At the HSE06-D3(BJ)//r²SCAN+rVV10 level, the reaction O-InMe2* + OH → O-InMe(OH)* + Me (ligand's substitution by a radical; following O-H* + InMe3 → O-InMe2* + CH4; the grafted In is bonded to one O and one OH of the surface) on α-cristobalite SiO2(101) with 4.9 single silanols per nm² (1.63 nm² cell) shows a computed electronic gap of the thin slab model with its surface states prior to the reaction step of 5.89 eV, a pre-reaction HOMO level of the slab relative to E$_{vac}$ of -7.14 eV, a lowest unoccupied orbital energy of the unreacted slab on the vacuum scale of -1.25 eV, a computed electronic gap of the thin slab model with its surface states following the reaction and release of any volatile product of 6.41 eV, a slab HOMO energy vs. vacuum after reaction (any gas-phase product removed) of -7.97 eV and a vacuum-referenced LUMO level of the slab after the step and desorption of any gaseous product of -1.56 eV.